First-principles data

## α-cristobalite SiO2(101) with 4.9 single silanols per nm², band of the antisymmetric Si-O stretch of O bonded to two Si (one mode per cell) at the reacting site after the step O-H* + Si(nPr)Cl3 → O-SiCl3* + C3H8, 1.6 nm² cell
r²SCAN+rVV10 results
remark: such values missed their lab check in r2SCAN+rVV10; the product may have lower forms
harmonic wavenumber: 1125 cm-1
harmonic wavenumber with D in place of H: 1124 cm-1

## clean (2 × 1) Si(001) surface, band of the twist of SiH2 bonded to C and Ge (mixed with the rock of CH3 bonded to Si; one mode per cell) at the reacting site after the step SiH3CH3(g) → SiH2CH3* + H* (at neighbouring atoms of two dimers in one row (bare Si and bare Ge)), simulation cell of 2.4 nm²
rev-vdW-DF2 results
remark: the product may have lower forms
harmonic wavenumber: 582 cm-1

## β-phase Si3N4 (0001) surface with areal densities of 6.0 NH2/nm² and 6.0 NH/nm², band of the antisymmetric N-H stretch of weakly hydrogen-bonded NH2 bonded to Si (one mode per cell) at the reacting site after the step N-H* + SiH3(NiPr2) → N-SiH3* + HNiPr2, simulation cell of 1.5 nm²
PBEsol results
remark: such values missed their lab check in r2SCAN+rVV10; the product may have lower forms
harmonic wavenumber: 3508 cm-1

## hydroxylated α-Al2O3(0001), with 15.3 bridging OH per nm², band of the O-H stretch of OH bonded to two Al (one mode per cell) at the reacting site after the step O-H* + SiH3(NSi2H6) → O-SiH3* + disilazane, 1.4 nm² cell
r²SCAN+rVV10 results
remark: such values missed their lab check in r2SCAN+rVV10; the product may have lower forms
harmonic wavenumber: 3776 cm-1
anharmonic wavenumber (Morse estimate): 3573 cm-1
harmonic wavenumber with D in place of H: 2749 cm-1

## baddeleyite-type HfO2, complex of F substituting for O and H in an interstitial position (F_O–H_i), charge -2, at a 4-fold site of O, C1 symmetry, local vibrational mode: the 2nd highest of 3
PBEsol at r²SCAN's lattice results
harmonic wavenumber: 1378 cm-1